DFT results

Calculations on an O atom (bonded to 3 In and 1 Zn at 2.11 to 2.17 Å) in melt-quenched amorphous InGaZnO4 (quench rate 3 K/ps) (no defects, quench #3) with HSE06 on r2SCAN geometries (remark: such values missed their lab check; a learned potential made the glass) yield a ¹⁷O NMR quadrupolar coupling parameter C_Q of 3.71 MHz.